First-principles data

crystal	symmetry	system	method	remark	result
Ta2C	P-31m	(10-10)-oriented surface, 12.4-Å-thick slab	r2SCAN meta-GGA	-	density of states within about 0.2 eV of the Fermi level 0.488 states/eV per atom
HfPd9Bi2	P4/mmm	neutral N interstitial, 24-atom cell, from the pure elements	r2SCAN+rVV10	doubtful: it includes the strain energy of another functional's geometry	defect formation energy 0.9 eV
In3GaAl2As2P4	Cm	-	HSE06 hybrid DFT	-	volume 24 Å³ per atom
Zr2N2Se	P6_3/mmc	-	PET-OMAD-S (machine-learned potential)	-	volume 15 Å³ per atom
CaMgIn	P4/nmm	Zn substituting for Mg, 1 in 16	r2SCAN meta-GGA	-	lattice constant a 4.516 Å; lattice constant c 8.156 Å; mean distance from the doped site to its 8 nearest neighbours 3.039 Å; change in volume per atom -0.761 %
FrCrSe2	R3m	(11-20)-oriented surface, 3.9-Å-thick slab	r2SCAN meta-GGA	-	mean distance to the nearest neighbour 2.765 Å; distance between the film's outermost nuclei 3.214 Å; shortest distance between two atoms 2.436 Å
MgPt9Al2	P4/mmm	V_Pt (q = 0) center (site 1 of 4), supercell size: 48 atoms, reference: pure elements	OFR2	doubtful: it includes the strain energy of another functional's geometry	defect formation energy 2.0 eV
Ga2Al3	R-3m	(10-11) surface, 10.0 Å film	HISS	-	work function 4.3 eV
TiSn4S5Se5	Cm	-	HSE03	-	calculated band gap 0.8 eV
Sb4Te3	R-3m	Mn_Sb center (6-fold site), on 1 of 28 sublattice sites	CAM-B3LYP	doubtful	calculated widest gap near the Fermi level 1.367 eV; calculated gap between filled and empty levels 1.367 eV
VPdTe4	Cm	sheet, 2 layers	optB86b-vdW	doubtful	work function 4.8 eV
Na4InBr5	I4/m	-	r2SCAN+D4	-	energy of formation -1.7 eV per atom
MnCoSn4	C2/m	Ni substituting for Co, 1 in 4	DFT (PBEsol)	-	substitution energy 0.0 eV
NiSeS	R-3m	2D sheet, 1L	HSE06+D3(BJ)	-	density of states within about 0.2 eV of the Fermi level 0.325 states/eV per atom
SrVO3	P2_1/m	-	r2SCAN+D3(BJ)-ATM	-	calculated band gap 0.7 eV
CaLaPdAu	F-43m	-	WC	doubtful: it includes the strain energy of another functional's geometry	energy of formation -0.7 eV per atom
HfTaS2Se2	C2/m	P substituting for S, 1 in 12	PET-MAD-S 1.6 (machine-learned potential)	doubtful: it includes the strain energy of another functional's geometry	substitution energy 1.4 eV
SrZn2P2	P-3m1	Zn_i (q = 0) center, 30-atom host supercell	r2SCAN meta-GGA	-	largest shift of a host atom 0.122 Å
Zr2ZnIn	P4/mmm	-	DFT (PBEsol)	-	lowest optical phonon at the zone centre (negative if imaginary) 98.11 cm⁻¹
ScRu2Ga2	P4/mbm	(100) surface, 14.1 Å film	r2SCAN meta-GGA	-	surface energy 2.1 J/m²
K2Li2TiSe4	C222	-	r2SCAN meta-GGA	-	median energy of the optical transitions 5.559 eV
In7As4Sb3	R3	P_As center (site 2 of 2), on 1 of 8 sublattice sites	r2SCAN+D4+SOC	doubtful: it includes the strain energy of another functional's geometry	substitution energy 0.1 eV
RuPt2Al4	R-3m	-	PET-MAD-S 1.6 (machine-learned potential)	-	energy of formation -1.0 eV per atom
Rb5Cl4I	C2/m	(100)-oriented surface, 13.6-Å-thick slab	HSE12s	-	calculated smallest direct gap 4.051 eV